{"compound": "1T-TiSe2", "system": "under biaxial strain of +2% in the (0001) plane", "method": "rev-vdW-DF2", "lowest zone-centre optic mode frequency (negative when imaginary) [1/cm]": 136.9}
{"compound": "Na6PbWO8", "space_group": "P2", "method": "PET-OMat-S (machine-learned potential)", "lowest zone-centre optic mode frequency (negative when imaginary) [1/cm]": 48.69}
{"compound": "HfZrSnSe6", "space_group": "P3m1", "method": "SevenNet-0 (machine-learned potential)", "lowest zone-centre optic mode frequency (negative when imaginary) [1/cm]": 20.93}
{"compound": "ordered SnS0.5Se0.5", "space_group": "Pmn21", "method": "r2SCAN+rVV10", "lowest zone-centre optic mode frequency (negative when imaginary) [1/cm]": 37.21}
{"compound": "BN", "system": "isolated sheet", "method": "PBEsol+D3(BJ)", "lowest zone-centre optic mode frequency (negative when imaginary) [1/cm]": 771.9}
{"compound": "KBaHfNbO6", "space_group": "F-43m", "method": "PBEsol", "lowest zone-centre optic mode frequency (negative when imaginary) [1/cm]": 116.5, "mean high-frequency relative permittivity": 5.204, "directionally averaged long-wavelength refractive index": 2.281, "ne − no": 0.000}
{"compound": "ordered In0.75Ga0.25P", "space_group": "P-4m2", "system": "under biaxial strain of -1.6% in the (001) plane", "method": "PBE", "lowest zone-centre optic mode frequency (negative when imaginary) [1/cm]": 56.83}
{"compound": "LuBiAl2O6", "space_group": "Fm-3m", "method": "MACE-MPA-0 (machine-learned potential)", "lowest zone-centre optic mode frequency (negative when imaginary) [1/cm]": -286.3}
{"compound": "Hf2TiGeO8", "space_group": "P2/m", "system": "in the unit cell of Hf2SnGeO8", "method": "PBEsol", "lowest zone-centre optic mode frequency (negative when imaginary) [1/cm]": -220.7, "mean high-frequency relative permittivity": 5.541, "directionally averaged long-wavelength refractive index": 2.354}
{"compound": "YGa3Al2N6", "space_group": "P3m1", "method": "PET-OMAD-S (machine-learned potential)", "lowest zone-centre optic mode frequency (negative when imaginary) [1/cm]": 32.97}
{"compound": "K2SrH2I2", "space_group": "P4/mmm", "system": "at 4 GPa", "method": "PET-OMAD-S+D3(BJ) (machine-learned potential)", "lowest zone-centre optic mode frequency (negative when imaginary) [1/cm]": -247.3}
{"compound": "MgZn4O5", "space_group": "I-4m2", "method": "SevenNet-0 (machine-learned potential)", "lowest zone-centre optic mode frequency (negative when imaginary) [1/cm]": 87.44}
{"compound": "BC8 C", "method": "GFN1-xTB (tight binding)", "lowest zone-centre optic mode frequency (negative when imaginary) [1/cm]": 791.2}
{"compound": "ordered InSe0.5S0.5", "system": "isolated sheet", "method": "PBE", "lowest zone-centre optic mode frequency (negative when imaginary) [1/cm]": 36.89}
{"compound": "TiPtP2Cl2", "space_group": "P2/m", "method": "MACE-MPA-0 (machine-learned potential)", "lowest zone-centre optic mode frequency (negative when imaginary) [1/cm]": -159.4}
{"compound": "GeSiO4", "space_group": "Cmmm", "system": "+1.12% shear strain between [001] and [100]", "method": "rigid-ion Morse (force field)", "lowest zone-centre optic mode frequency (negative when imaginary) [1/cm]": 189.2}
{"compound": "Sn2GeC", "space_group": "P-4m2", "method": "r2SCAN", "lowest zone-centre optic mode frequency (negative when imaginary) [1/cm]": 75.73}
{"compound": "Heusler TiCo2Sn", "space_group": "Fm-3m", "method": "r2SCAN", "lowest zone-centre optic mode frequency (negative when imaginary) [1/cm]": 211.9}
{"compound": "TaW3S8", "space_group": "P-6m2", "method": "GFN1-xTB (tight binding)", "lowest zone-centre optic mode frequency (negative when imaginary) [1/cm]": 11.02}
{"compound": "MgSc2C2", "space_group": "P-6m2", "system": "-1% biaxial strain in the (0001) plane", "method": "MACE-MPA-0 (machine-learned potential)", "lowest zone-centre optic mode frequency (negative when imaginary) [1/cm]": 50.07}
{"compound": "AgCuAl3", "space_group": "P3m1", "method": "EAM (force field)", "lowest zone-centre optic mode frequency (negative when imaginary) [1/cm]": 83.93}
{"compound": "V2W2CN3", "space_group": "Pmm2", "method": "MACE-MPA-0 (machine-learned potential)", "lowest zone-centre optic mode frequency (negative when imaginary) [1/cm]": 99.67}
{"compound": "YIn2N3", "space_group": "P-3m1", "method": "PBE", "lowest zone-centre optic mode frequency (negative when imaginary) [1/cm]": 93.20}
{"compound": "NiAs-type MnSe", "space_group": "P63/mmc", "system": "+3% biaxial strain in the (0001) plane, other dimensions held", "method": "PBE", "lowest zone-centre optic mode frequency (negative when imaginary) [1/cm]": 62.42}